When the (11-20) face of Cl2FrK (No. 166) (film thickness 4.7 Å) is calculated with DFT-HSE06, the theoretical Eg is 5.52 eV.
When AlHf2Zr (No. 123) is calculated with DFT-PBEsol, the average DOS within approximately ±0.4 eV of the Fermi level is 0.781 states/eV per atom.
When a Hg_Al center (next to 3 P and 1 Si) in AlPSi (No. 156) (1 of 18 replaced) is calculated with DFT-r2SCAN, the length of lattice vector a is 3.877 angstrom, the c is 9.522 angstrom, the mean dopant-site bond length (CN = 4) is 2.521 angstrom and the ΔV/V (per-atom volumes) is 0.603 %.
When AsFrSn (No. 186) is calculated with PET-MAD-S 1.6+D3(BJ) (machine-learned potential), the lowest zone-centre optic mode frequency (negative when imaginary) is 27.97 1/cm.
We ran DFT-HSE06 on a Mg_Li center in Cs2LiO4P (No. 36) (1 of 4 replaced) and found that its energy of substitution is 1.74 eV.
We ran r²SCAN+SOC on a neutral V_C center (site 3 of 7) in C7Nb3Ta2Ti2 (No. 8) (supercell size: 42 atoms) and found that its average DOS within approximately ±0.4 eV of the Fermi level is 0.317 states/eV per atom.
When the (010) face of cobalt phosphosulphide (No. 14) (film thickness 8.0 Å) is calculated with DFT-PBEsol, the specific surface energy is 1.69 J/m².
We ran r²SCAN+SOC on a Pb_Ta center (site 1 of 2) in N4Ta2TiW (No. 156) (1 of 8 replaced) and found that its average DOS within approximately ±0.4 eV of the Fermi level is 0.285 states/eV per atom.
We ran DFT-HSE06 on a slab cut parallel to the (001) plane of CuPt2 (~11 Å thick, outermost Pt replaced by Al) and found that its average DOS within approximately ±0.2 eV of the Fermi level is 0.429 states/eV per atom.
When AlGa2NP2 (No. 119) is calculated with AM05 (remark: doubtful: it includes the strain energy of another functional's geometry), the enthalpy of formation is -0.34 eV/atom.
We ran MVS on the (10-10) surface of ZrCoZn (P-62m) (11.7 Å film) and found that its average DOS within approximately ±0.2 eV of the Fermi level is 0.794 states/eV per atom.
We ran DFT-HSE06 on a P_O center in IrO6Sr4 (No. 167) (1 of 24 replaced) (remark: doubtful) and found that its theoretical widest gap in the density of states around EF is 1.346 eV, its theoretical electronic gap between occupied and empty levels is 1.209 eV, its total spin magnetic moment of the cell is 1 Bohr magnetons and its highest spin magnetic moment among all atomic sites is 0.683 Bohr magnetons.
When a (101) film of Ag2Cu3 (about 8 Å thick, with Ti for the outermost Ag) is calculated with DFT-r2SCAN, the average DOS within approximately ±0.2 eV of the Fermi level is 0.565 states/eV per atom, the spin polarization around the Fermi energy is 28.95 % and the highest spin magnetic moment among all atomic sites is 1.157 Bohr magnetons.
We ran vdW-DF-cx on HfSe6TiV (No. 8) (remark: doubtful: it includes the strain energy of another functional's geometry) and found that its enthalpy of formation is -1.07 eV/atom.
We ran r²SCAN+D3(BJ) on a sheet of ZrSe2Cl2 (C2/m) (1 layer) and found that its theoretical minimum direct energy gap is 1.841 eV.
We ran optB86b-vdW on a neutral As_Sn center in tin monoarsenide (No. 107) (supercell size: 32 atoms) and found that its average DOS within approximately ±0.4 eV of the Fermi level is 0.318 states/eV per atom.